amorphous InGaZnO4, Ga atom (bonded to 4 O and 1 H; to 4 O without the defect; 1.80 Å from the defect) at interstitial H (charge -1; as H on metal; nearest metals Zn at 1.7 Å, Ga at 1.8 Å, Zn at 2.7 Å, Ga at 2.9 Å and Zn at 3.0 Å)
functional: LAK on r²SCAN geometries
remark: such values missed their lab check; a learned potential made the glass; usually not the lowest form at this charge
quadrupole interaction constant C_Q of the ⁷¹Ga nucleus: 20.3 MHz